Computed values

formula; symmetry; case; functional; remark; substitution energy [eV]
MoPt2Si3; Pmc21; Ni substituting for Pt (10-fold site), 1 in 8; SCAN+rVV10; doubtful: it includes the strain energy of another functional's geometry; 0.7
Zr7Te; Fm-3m; P substituting for Te, 1 in 4; PET-MAD-S 1.6 (machine-learned potential); -; -0.2
Ag2HgSnS2Te2; C2; bismuth substituting for sulfur, substitution level 1/8; mBEEF; doubtful: it includes the strain energy of another functional's geometry; 1.1
ordered In0.5Ga0.5N; Cm; carbon substituting for nitrogen (site 8 of 8), substitution level 1/16; DFT-HSE06; doubtful: a missing or small moment may come from starting with too little spin, or none; 3.6
B6PAs3Sb2; P3m1; Bi substituting for As (site 1 of 3), 1 in 12; PET-OMat-S (machine-learned potential); -; 2.2
BiSb2GaTe6; P1; selenium substituting for tellurium (site 2 of 6), substitution level 1/18; SevenNet-l3i5 (machine-learned potential); doubtful: it includes the strain energy of another functional's geometry; -0.5
Hf3Zr6N; Cmc2_1; carbon substituting for nitrogen, substitution level 1/4; rev-vdW-DF2; doubtful: it includes the strain energy of another functional's geometry; 2.5
Pb3HfZr2O9; P3m1; Sr substituting for Pb (site 3 of 3), 1 in 9; SevenNet-l3i5 (machine-learned potential); -; -3.9
ordered GaP0.25As0.75; Cm; tellurium substituting for arsenic (site 6 of 6), substitution level 1/12; DFT-PBEsol; doubtful; 1.0
V2MoMn; P4/mmm; copper substituting for manganese, substitution level 1/8; PET-OMat-S (machine-learned potential); -; 0.9
stishovite (SiO2); P4_2/mnm; zinc substituting for silicon, substitution level 1/8; PBEsol+D3; doubtful: it includes the strain energy of another functional's geometry; 7.8
moncheite (PtTe2); -; germanium substituting for platinum, substitution level 1/9; DFT-PBEsol; -; 1.1
MgLa2Ir3Ge4; P-4m2; In substituting for Mg, 1 in 4; DFT-HSE06; -; 0.4
BaW2O6; C2/m; manganese substituting for tungsten, substitution level 1/8; DFT-PBEsol; -; 0.9
CaMgS2O8; P-3m1; copper substituting for magnesium, substitution level 1/6; r²SCAN+rVV10; doubtful: it includes the strain energy of another functional's geometry; 6.3
SrFe2OSe2; Pmmn; calcium substituting for strontium, substitution level 1/4; DFT-r2SCAN; not the ground state; 0.2
Hf4Co7Ge6; Im-3m; niobium substituting for cobalt (6-fold site), substitution level 1/14; r²SCAN+rVV10; -; 0.4
SrPd6Si4; P-6m2; platinum substituting for palladium (12-fold site), substitution level 1/18; DFT-PBEsol; -; -0.2
Sr3PtPd8; C2/m; cadmium substituting for palladium (7-fold site), substitution level 1/24; PET-OMat-S (machine-learned potential); -; -0.3
Y3AlO; Pm-3m; lanthanum substituting for yttrium, substitution level 1/24; BEEF-vdW; -; 0.2
A15 Nb3Pt; Pm-3n; Cu substituting for Nb, 1 in 24; DFT-r2SCAN; -; 0.7
VCr4Al; F-43m; W substituting for Cr, 1 in 16; BEEF-vdW; -; 0.8
La2Rh2In; P4/mbm; Y substituting for La, 1 in 12; DFT-r2SCAN; -; 0.0
Cu2Sb-type MnAlGe; P4/nmm; lithium substituting for aluminum, substitution level 1/8; PET-OMat-S (machine-learned potential); -; 0.0
stannite Cu2HgGeS4; -; cobalt substituting for germanium, substitution level 1/5; r²SCAN+rVV10; doubtful: it includes the strain energy of another functional's geometry; 0.5
Sc2NbSi2; P4/mbm; hafnium substituting for scandium, substitution level 1/12; DFT-PBEsol; -; -0.4
Ti3Se5; P-1; phosphorus substituting for selenium (site 3 of 5), substitution level 1/20; r²SCAN+SOC; doubtful: it includes the strain energy of another functional's geometry; 0.9
Ba2MgGe2O7; P-42_1m; chlorine substituting for oxygen (next to 1 Ge), substitution level 1/14; DFT-HSE06; -; 3.4
Au3Ag7Ga; P3; cadmium substituting for silver (next to 7 Ag, 2 Au and 2 Ga), substitution level 1/21; DFT-HSE06; -; -0.2
NbMo3S7Se; Pm; Cr substituting for Mo (next to 6 S), 1 in 6; vdW-DF-cx; doubtful: it includes the strain energy of another functional's geometry; 0.9
PdPbF6; R-3; bromine substituting for fluorine, substitution level 1/24; vdW-DF-cx; doubtful: it includes the strain energy of another functional's geometry; 1.6
Ag2CuSbSe4; I-42m; lithium substituting for silver, substitution level 1/8; DFT-PBEsol; -; -1.8